DFT results

- HfZrS6 (Pm): rev-vdW-DF2 calculated energy gap 1.03 eV
- Cd3MnTe4 (Pmm2): HSE06 calculated energy gap 1.93 eV
- La4 Ni3 Sb8 (I$\bar{4}$2m, tetragonal): r2SCAN+rVV10 calculated energy gap 0.00 eV
- Bi1 Ca2 F1 (P2$_1$/c, monoclinic): HSE06 calculated energy gap 1.47 eV